Simulation summary

crystal; symmetry; system; functional; result
RuSi; Pm-3m; one added atom of indium, kick-out configuration on an Si site; r²SCAN; "magnetic moment of In 0 μB; relaxation volume 31.9 Å³; shortest In-Ru distance 2.65 Å; shortest In-Si distance 2.75 Å"
Ta2AlC; P6_3/mmc; In_Ta; r²SCAN; "magnetic moment of In 0 μB; relaxation volume 5.3 Å³; shortest In-C distance 2.57 Å; shortest In-Al distance 2.70 Å; shortest In-Ta distance 3.09 Å"
Ti2AlC; P6_3/mmc; one added atom of indium, kick-out configuration on an Al site; r²SCAN; "magnetic moment of In 0 μB; relaxation volume 16.4 Å³; shortest In-Ti distance 2.89 Å; shortest In-Al distance 3.05 Å"